According to r²SCAN+rVV10, an Al atom (bonded to O and 2 C, and to 2 Ni of the surface) of intact adsorbed AlMe2(OiPr) on pristine NiSi(010) in the Pnma setting with b as the smallest lattice parameter (surface concentration Γ = 0.44 nm⁻²) (remark: the thin slab distorts; the surface is metastable, as it has a lower form; at best metastable, as a reacted form is lower) has a d(Al–O) of 1.90 Å, a distance from Al to its nearest bonded C neighbour of 1.95 Å, a longest Al-C bond distance of 2.02 Å, a minimum adsorbate–substrate bond length d(Al–Ni) of 2.40 Å, a distance from Al to the farthest surface Ni atom bonded to it of 2.60 Å and a height along the surface normal, measured from the adsorbate-free slab's topmost heavy atom of 2.0 Å.